Calculated properties

1. monoclinic ZrO₂ [P2₁/c], Al_Zr-Al_Zr, charge -1, spin 1/2, about C1 symmetry, nucleus: Zr with 7 O at 2.09 to 2.25 Å, 3.42 Å from the atom with the most spin: PBEsol on HSE06 geometries (remark: this charge is never the stable one; the sign means little, as η is near 1) ⁹¹Zr quadrupole coupling constant CQ 24.6 MHz